First-principles data

gas-phase ion-pair formation e⁻ + iPr → CH3CH⁺ (rearranged) + CH3⁻ + e⁻, parent molecule: isopropyl radical
functional: CCSD(T)//ωB97X-D3(BJ)
remark: not checked against measurements
thermochemical threshold energy at 0 K: 11.49 eV

In-Ga-Zn oxide (amorphous, 10:1:1 metal atomic ratio), In atom (with a share of the trapped electrons; neighbours O at 2.07, 2.11 and 2.13 Å; nearest metal In at 3.17 Å; 3.86 Å from the defect) at an O vacancy holding one H (charge -1; as H on metal; the missing O was bonded to 3 In; nearest metals In at 2.1 Å, In at 2.1 Å, In at 3.1 Å, In at 3.6 Å and Ga at 3.7 Å)
functional: LAK ΔSCF on r2SCAN geometries
remark: not checked against measurements; a learned potential made the glass; it may ionize in a larger cell; metals trap two of the electrons, and in HSE06 such forms are almost never as stable as charge +1; includes a lasting rearrangement of the glass; without the cell's charged background, about 0.2 eV higher per unit of positive charge
core-level In 3d binding-energy shift (relative to its element's mean in the defect-free film): -1.10 eV

the reaction CH2C(CH2)NH* → CH2C(CH2)N* + H* on Si-terminated NiSi2(111)
functional: optB88-vdW//rev-vdW-DF2
remark: not checked against measurements
reaction energy (each species adsorbed separately): 0.35 eV

oxygen loss from adsorbed MoO2Cl (MoO2Cl* → MoOCl* + O*) on the Mo/Si-terminated (110) slab of tetragonal MoSi2
functional: rev-vdW-DF2
Mo-O distance in the transition state (breaking bond): 2.41 Å
magnitude of the transition state's imaginary frequency (rigid slab): 46 cm-1
net Bader charge on the adsorbate in the transition state: -1.89 e
zero-point correction to the forward barrier: -0.01 eV